SrAuGa2Sn [Imm2]; GGA-PBEsol; phonon-limited resistivity at 300 K: 22.0 μΩ cm
HfPd5 [Cmmm]; HSE; density of states within about 0.2 eV of the Fermi level: 0.200 states/eV per atom
Ni2CuAg5 [P2/m]; PET-OMat-S (machine-learned potential); shear modulus (Hill average): 34.48 GPa; Young's modulus (Hill average): 93.72 GPa; highest zone-centre vibration of the computed cell: 229.0 cm⁻¹; energy of mixing from NiCu3 and NiAg3 in the R-3m structure: 52.45 meV/atom; Poisson's ratio (Hill average): 0.359; longitudinal speed of sound in a polycrystal: 4.003 km/s
CaAgTeCl [R-3m]; rVV10; elastic constant C13: 35.12 GPa; elastic constant C33: 59.52 GPa; elastic constant C44: 16.88 GPa; Poisson's ratio (Hill average): 0.351
Hf2Mn [I4/mmm], with the lattice vectors of Ta2Mn; PET-OMat-S (machine-learned potential) (remark: without LO-TO splitting); top optical phonon: 224 cm-1
Cd2HgSe3 [Cc]; Stillinger-Weber (force field); lowest optical phonon at the zone centre (negative if imaginary): 60.35 cm⁻¹
La2CP3 [Imm2], with the lattice vectors of La2B3C; GGA-PBEsol (remark: without LO-TO splitting); top optical phonon: 1154 cm-1
n = 3 Ruddlesden–Popper Sr4Ti3O10, +0.8% (110) biaxial strain; r²SCAN; lattice constant a: 3.911 Å; lattice constant c: 28.37 Å; density: 5.006 g/cm³; mean distance to the nearest neighbour: 2.117 Å; shortest distance from O to its first shell of neighbours: 1.955 Å; longest distance from O to its first shell of neighbours: 2.004 Å; vs observed: unstrained Sr4Ti3O10 (Ruddlesden-Popper, I4/mmm): a = 3.9, c = 28.1 Å
Al3PO7 [R3m]; GGA-PBEsol; elastic constant C33: 324.7 GPa; elastic constant C44: 88.81 GPa; Poisson's ratio (Hill average): 0.287; longitudinal speed of sound in a polycrystal: 9.439 km/s; transverse speed of sound in a polycrystal: 5.156 km/s; elastic Debye temperature: 789.4 K
Na2CdSiSe2Te2 [C2]; GGA-PBEsol; static permittivity: 14.0
In3Ga5P2As6 [R3m], -0.8% (0001) biaxial strain; HSE; theoretical band gap: 0.67 eV
WMoIrCo [Pmmm]; PET-OMat-S (machine-learned potential); volume: 14.1 Å³/atom